At the SCAN level, MoWTe$_{4}$ [Pmm2] (remark: doubtful: it includes the strain energy of another functional's geometry) shows an excess enthalpy over a mechanical mixture of P-6m2 MoTe$_{2}$ and P-6m2 WTe$_{2}$ of -1.428 meV per atom. At the HSE06 level, Ga4AlP2As3 [R3m] (+3% biaxial strain in the (0001) plane) shows a calculated E$_{g}$^dir of 1.383 eV, a total energy per atom referenced to zero strain of 21.28 meV per atom and an average in-plane stress (σ$_{xx}$ + σ$_{yy}$)/2 (tensile > 0) of 4.927 GPa. At the GGA-PBEsol level, In6GaAlP8 [R3m] (remark: doubtful) shows an ε(0) of 14. According to r²SCAN, ZrNb$_{3}$C$_{2}$N$_{2}$ [P4/mmm] has a V/N of 11 Å^3/atom. According to HSE06, PbSi$_{2}$CGe$_{2}$ [Imm2] has a calculated band-gap energy of 0.0 eV. At the r²SCAN+D3(BJ) level, ZrTiSe$_{2}$Te$_{2}$ [P3m1] (-0.5% uniaxial strain along [11-20]) shows an avg. transverse strain ε$_{T}$ of 0.114 %. At the r²SCAN level, InAl2Ga2PAs4 [Cm] shows a hole effective mass m$_{h}$* harmonically averaged over directions of 0.210 m_e, a maximum phonon frequency at Γ (simulation cell) of 407.7 cm⁻¹ and an excess enthalpy over a mechanical mixture of Cm InAl$_{4}$PAs$_{4}$ and Cm InGa$_{4}$PAs$_{4}$ of 0.863 meV per atom. At the GGA-PBEsol level, Ca$_{4}$N$_{2}$ClI [R-3m] (+1.2% biaxial strain in the (11-20) plane) shows a total energy per atom referenced to zero strain of 2.244 meV per atom and an average in-plane stress (σ$_{xx}$ + σ$_{yy}$)/2 (tensile > 0) of 1.451 GPa. At the r²SCAN+D3(BJ) level, Y$_{4}$SeS$_{3}$Cl$_{4}$ [Fmm2] shows an E$_{form}$ of -2.6 eV atom⁻¹. According to MS1, AgAlTeSe [Pm] has a V/N of 28 Å^3/atom. According to GGA-PBEsol, Tl3VO4 [Imm2] (+0.75% uniaxial strain along [100]) has a V/N of 19 Å^3/atom. At the PET-MAD-S 1.6 (machine-learned potential) level, In$_{2}$B$_{5}$N$_{6}$P [R3m] shows a bulk modulus B of 211 GPa.